formula & space group & method & magnetic moment [μ_B/atom] \\
\hline
Cd10P2O4S9F4 & P-4 & r2SCAN+rVV10 & 0.00 \\